TiSi in P4/mmm, no. 123 (constrained to the TiAl lattice) was studied in GAM, where its mean Fermi velocity equals 4.258 10⁵ m/s.
SrZrPd2 in P4/mmm was studied in rSCAN (remark: doubtful), where its mean Fermi velocity equals 4.270 10⁵ m/s.
Within N12-SX, Ag3In in P-6m2, no. 187 (remark: doubtful) is found to have a mean Fermi velocity of 13.58 10⁵ m/s.
L12 TiPt3 in Pm-3m was studied in DFT-LDA, where its mean Fermi velocity equals 2.361 10⁵ m/s.
Within r2SCAN meta-GGA, In in P63/mmc, no. 194 (initialized in the P63/mmc phase) (remark: doubtful) is found to have a mean Fermi velocity of 10.88 10⁵ m/s.
Within r²SCAN-L, HfGe in P63/mmc (started as wurtzite) (remark: doubtful) is found to have a mean Fermi velocity of 4.586 10⁵ m/s.
Within DFT (PBEsol), TaNb3 in P2/m, no. 10 (constrained to the TaMo3 lattice) (remark: doubtful) is found to have a mean Fermi velocity of 4.683 10⁵ m/s.
Within DFT (PBEsol), L21 MnRh2Ti (constrained to the MnRh2Ga lattice) (remark: doubtful) is found to have a mean Fermi velocity of 3.723 10⁵ m/s.